DFT results

When a C atom (in C2H5; bonded to 2 H and C, and to Al of the surface) of reacted ZnEt2 (split into C2H5Zn (on O) and C2H5 (on Al)) on bare α-Al2O3(0001) (coverage 0.73 per nm²) is calculated with r²SCAN ΔSCF on r²SCAN+rVV10 geometries (remark: not checked against measurements; other products may be lower), the core-level C 1s binding-energy shift (relative to C bonded to 2 H, C and Zn in gaseous ZnEt2) is -1.72 eV, the initial-state part of the C 1s shift (relative to C bonded to 2 H, C and Zn in gaseous ZnEt2) is -1.00 eV and the final-state (screening) part of the C 1s shift (relative to C bonded to 2 H, C and Zn in gaseous ZnEt2) is -0.72 eV.